With RPBE ΔSCF on r2SCAN+rVV10 geometries, we obtain for an O atom (bonded to Ru, and to Ru of the surface; one of 2 alike) of intact adsorbed RuO4 on Ru(0001) with one fcc-bound H atom per top-layer Ru atom (surface coverage 0.99 nm⁻²) (remark: not checked against measurements; at best metastable, as a reacted form is lower) an O 1s binding energy plus the adsorbate-free surface's work function minus the 1s binding energy of O bonded to Ru in gaseous RuO4 of -4.81 eV.
With HSE06 (relaxed in HSE06), we obtain for interstitial H in amorphous InGaZnO4 (cooled at 3 K/ps) (168-atom sample no. 5) (remark: a learned potential made the glass; the activation energy is too high, to judge by measurements; the highest saddle's energy is only estimated) a percolation threshold energy for long-range hopping above the most stable site, charge state +1 of 1.14 eV.
With ωB97M-V/SMD//B3LYP-D4 with no outer waters, we obtain for the reaction [Cu(H2O)4]⁺ + C3H4N2 ⇌ [Cu(C3H4N2)(H2O)3]⁺ + H2O in aqueous solution (ligand, in any protonation state: pyrazole) (remark: this method missed its lab check; the method's mean absolute error on like measurements is 8.1 log units) a log10 of the association constant at 25 °C of 4.6 and a standard Gibbs free energy change for the reaction at 25 °C of -26.1 kJ/mol.
With transition-state theory on r2SCAN+rVV10, we obtain for a single zirconium adatom on the clean (100) surface of silicon with a p(2×2) buckled-dimer reconstruction (remark: this method missed its lab check on barriers; may depend on the cell and k-mesh; the prefactor is assumed, and may be tenfold off) a site-to-site jump frequency per path along the easiest direction at 25 °C of 2.8e-19 s⁻¹, a site-to-site jump frequency per path along the easiest direction at 100 °C of 7.1e-13 s⁻¹, a site-to-site jump frequency per path along the easiest direction at 250 °C of 1.5e-05 s⁻¹ and a site-to-site jump frequency per path along the easiest direction at 400 °C of 0.18 s⁻¹.
Calculations on initially bare α-quartz SiO2(0001), closed by siloxane bridges, after adsorbing 0.7 HF per nm² (1.44 nm² cell) with HSE06//r2SCAN+rVV10 (remark: a rebuilt layer, which a real surface needn't reach) yield a vacuum level shift relative to the unmodified surface, referenced to the electrostatic potential deep in the slab of -0.02 eV.
With r2SCAN ΔSCF on r2SCAN+rVV10 geometries, we obtain for a Cl atom (bonded to Hf; accepting an H bond from N; one of 4 alike) of intact adsorbed HfCl4 on NH2-terminated AlN(0001) with NH3 replacing NH2 on one in four of the top Al atoms (surface coverage 1.00 nm⁻²) (remark: not checked against measurements; the slab has an unscreened polarization field) a Cl 2p3/2 BE shift (reference: Cl attached to Hf in HfCl4 vapor) of -4.67 eV, an initial-state contribution to the chlorine 2p3/2 chemical shift from chlorine bonded to hafnium in HfCl4 vapour of -3.46 eV and a core-hole screening part of the Cl 2p3/2 CLS relative to Cl bonded to Hf in an isolated HfCl4 molecule of -1.21 eV.
Calculations on an inhibitor layer of iodoethane (bound by EtI → C2H4* + I* + ½ H2) on bare W(110) slab (1.48 nm² of surface per supercell) with rev-vdW-DF2//r2SCAN+rVV10 (remark: r2SCAN+rVV10 missed its lab check on layers' densities and losses; the first product reacted further) yield a reaction energy per newly adsorbed molecule as the surface density rises from 0 to 0.7 molecules/nm² of -3.06 eV, a reaction energy per newly adsorbed molecule as the surface density rises from 0.7 to 1.3 molecules/nm² of -3.07 eV, a reaction energy per newly adsorbed molecule as the surface density rises from 1.3 to 2 molecules/nm² of -2.98 eV, a reaction energy per newly adsorbed molecule as the surface density rises from 2 to 2.7 molecules/nm² of -2.12 eV and a reaction energy per newly adsorbed molecule as the surface density rises from 2.7 to 3.4 molecules/nm² of -0.26 eV.
Calculations on randomly placed Ni vacancies in Ni2Si [Pnma] (12.0 per 100 lattice sites, or 18% of the Ni sites) with r2SCAN on PBEsol geometries yield an approximate Si share of the projected DOS at the Fermi level of 9 % and an approximate Ni share of the projected DOS at the Fermi level of 91 %.